formula; space group; case; method; work function [eV]
RhCo₂Ni(110) surface; P4mm; slab thickness = 5.4 Å; r2SCAN; 4.66
Mg₄Pt₅Cu(101) surface; P4/mmm; slab thickness = 11.6 Å; r2SCAN+SOC; 3.84